Calculated properties

Task: estimate the r2SCAN+D4 result for Ca1 S1 Se1 Zn1 (P-4m2).
Answer: average high-frequency dielectric constant 4.740, n<sub>∞</sub> (orientational average) 2.177 and n<sub>e</sub> − n<sub>o</sub> -0.030

Task: estimate the PET-MAD-S 1.6 (machine-learned potential) result for Hg3Cu (I4/mmm).
Answer: atomic volume 20.1 A^3/atom